DFT results

1. AgAsSn [P4<sub>2</sub>/mmc]: PET-OMAD-S (machine-learned potential) elastic stiffness c11 117.5 GPa, elastic stiffness c12 32.53 GPa, elastic stiffness c13 36.46 GPa, elastic stiffness c33 52.03 GPa, elastic stiffness c44 -0.87 GPa
2. IrSi [Pm-3m]: PW91 (remark: doubtful: the cell is unstable against strain in DFT) elastic stiffness c11 119.0 GPa, elastic stiffness c12 305.0 GPa, elastic stiffness c44 83.68 GPa
3. ordered Mo<sub>0.5</sub>W<sub>0.5</sub>N [P4/mmm]: SevenNet-l3i5 (machine-learned potential) elastic stiffness c11 289.9 GPa, elastic stiffness c12 476.1 GPa, elastic stiffness c13 263.9 GPa, elastic stiffness c33 428.5 GPa, elastic stiffness c44 -92.43 GPa
4. AlInTe<sub>3</sub> [P6<sub>3</sub>/mmc]: PET-OMAD-S (machine-learned potential) elastic stiffness c11 56.92 GPa, elastic stiffness c12 57.41 GPa, elastic stiffness c13 30.19 GPa, elastic stiffness c33 89.00 GPa, elastic stiffness c44 15.69 GPa
5. PtCoNi6 [R-3m]: PET-OMat-S (machine-learned potential) elastic stiffness c11 320.8 GPa, elastic stiffness c12 163.1 GPa, elastic stiffness c13 112.8 GPa, elastic stiffness c33 377.2 GPa, elastic stiffness c44 10.35 GPa
6. SnO2 [P42/nmc]: GGA-PBEsol (remark: doubtful: the cell is unstable against strain in DFT) elastic stiffness c11 271.6 GPa, elastic stiffness c12 251.4 GPa, elastic stiffness c13 75.57 GPa, elastic stiffness c33 206.7 GPa, elastic stiffness c44 -19.11 GPa
7. ordered Cd<sub>0.5</sub>Hg<sub>0.5</sub>Cl<sub>2</sub> [P-4m2]: PET-OMat-S+D3(BJ) (machine-learned potential) (remark: doubtful: the cell is unstable against strain in DFT) elastic stiffness c11 49.08 GPa, elastic stiffness c12 32.56 GPa, elastic stiffness c13 20.18 GPa, elastic stiffness c33 19.50 GPa, elastic stiffness c44 -0.67 GPa
8. GaSn<sub>2</sub> [Fm-3m]: MACE-MPA-0 (machine-learned potential) elastic stiffness c11 47.76 GPa, elastic stiffness c12 36.90 GPa, elastic stiffness c44 -7.37 GPa
9. Al<sub>4</sub>Cu<sub>3</sub>Ni<sub>5</sub> [P3m1]: SevenNet-0 (machine-learned potential) elastic stiffness c11 232.6 GPa, elastic stiffness c12 131.8 GPa, elastic stiffness c13 105.7 GPa, elastic stiffness c33 265.6 GPa, elastic stiffness c44 27.31 GPa
10. CoMo<sub>2</sub> [Fm-3m]: SevenNet-l3i5 (machine-learned potential) (remark: not the ground state) elastic stiffness c11 173.1 GPa, elastic stiffness c12 210.7 GPa, elastic stiffness c44 40.79 GPa
11. WS<sub>3</sub> (tungsten trisulfide) [P4/nmm]: GGA-PBEsol elastic stiffness c11 94.11 GPa, elastic stiffness c12 54.53 GPa, elastic stiffness c13 6.24 GPa, elastic stiffness c33 9.64 GPa, elastic stiffness c44 -0.59 GPa, isotropic shear modulus μ (Hill approximation) 14.47 GPa
12. InBN2 [P3m1]: PET-OMAD-S (machine-learned potential) (remark: doubtful: the cell is unstable against strain in DFT) elastic stiffness c11 85.99 GPa, elastic stiffness c12 259.1 GPa, elastic stiffness c13 109.6 GPa, elastic stiffness c33 544.1 GPa, elastic stiffness c44 62.63 GPa